Calculated properties

According to r2SCAN+rVV10, CsMg4Bi3 in Cmcm has a net magnetic moment of 0.0 μB per atom.